Task: estimate the CCSD(T)-corrected RPA+rSE//r2SCAN+rVV10 result for acetic acid adsorbed on α-cristobalite SiO2(101) with 4.9 F per nm² (coverage 0.61 per nm², intact) (remark: not checked against measurements).
Answer: adsorption energy (negative if bound) -0.47 eV